Calculated properties

Crystal, Symmetry, System, Method, Remark, Result
Ba6ZrSe2S6, "Fm-3m, #225", -, PBEsol, -, enthalpy of formation -2.00 eV/atom
KS8, "I-4m2, #119", -, SevenNet-0 (machine-learned potential), doubtful: it relaxed to a cell whose proportions differ from the given one's by over 8%; without LO-TO splitting, ω_max(Γ) 624 cm⁻¹
Ga4Al3N7, "R3m, #160", -, PET-OMat-S (machine-learned potential), -, enthalpy of formation -0.55 eV/atom
Cu3GeN, "Pm-3m, #221", -, PET-OMat-S (machine-learned potential), -, enthalpy of formation 0.37 eV/atom
Ga5PBi3Sb, "Imm2, #44", -, r²SCAN, -, lowest zone-center optical phonon frequency (negative if imaginary) 32.70 cm⁻¹
In4NP2As, "Cm, #8", -, MACE-MPA-0 (machine-learned potential), -, enthalpy of formation -0.09 eV/atom
CdZn5O6, C222, -, HSE06, -, computed band gap Eg 2.03 eV
PbSi3C3Sn, "Pm, #6", +2% equibiaxial strain in (001), AM05, -, mean atomic volume 16.1 Å³ per atom
Ti4InGa, "C2/m, #12", -, r²SCAN, doubtful: it relaxed to a cell whose proportions differ from the given one's by over 8%; without LO-TO splitting, ω_max(Γ) 297 cm⁻¹
Ba2CdAl2O6, "C2/m, #12", -, r²SCAN, -, computed direct band gap 2.757 eV
SnSiO4, "I-4, #82", pressurized to 7.5 GPa, HSE06, -, mean atomic volume 13.2 Å³ per atom
Ga2Al2N3Sb, "Cmm2, #35", -, MS-PBEl, -, DOS within ~0.2 eV of EF 0.287 states/eV per atom
Sc3SeO2, "Immm, #71", -, PBEsol, -, DOS within ~0.2 eV of EF 0.581 states/eV per atom
CsMg4PAs2, "P4/mmm, #123", +2% biaxial (100) strain at constant perpendicular cell length, HSE06, -, computed direct band gap 2.040 eV; E(ε) − E(0) 4.624 meV per atom; average in-plane stress (σxx + σyy)/2 (tensile > 0) 1.340 GPa
Sr4Pt, "P2/m, #10", -, r²SCAN, -, mean atomic volume 46.3 Å³ per atom
Zr3HfCN3, "P4mm, #99", -, PBEsol, -, lowest zone-center optical phonon frequency (negative if imaginary) 124.4 cm⁻¹; phonon-limited basal-plane resistivity at 300 K 14.27 uOhm cm; ρph(300 K) along c 16.77 uOhm cm; electron-phonon coupling parameter 0.606; mean free path of electrons at 300 K 6.227 nm